{"formula": "RbKCuP", "sg": "P2₁/m, monoclinic", "xc": "PBE0", "computed energy gap [eV]": 2.6}
{"formula": "Ag₂Co₈Ni", "sg": "C2/m, monoclinic", "xc": "r²SCAN", "computed energy gap [eV]": 0.0}
{"formula": "AgHgF₅", "sg": "Immm, orthorhombic", "xc": "r²SCAN", "computed energy gap [eV]": 0.0}
{"formula": "CSe₂", "sg": "P4₂/mnm, tetragonal", "case": "pressurized to 1.5 GPa", "xc": "HSE", "computed energy gap [eV]": 2.3}